DFT results

DD-PBE0 on HSE06 geometries gives Si replacing Ga next to a Ga-site vacancy in zinc-blende GaAs in #216 (charge -1, spin 1/2, about C1 symmetry, nucleus: As with 3 Ga at 2.45 Å, with the most spin) (remark: the isotropic part lacks core polarization) an A_iso(⁷⁵As) of 336 MHz and a b(⁷⁵As) (anisotropic hf term, A∥ = a + 2b) of 120 MHz.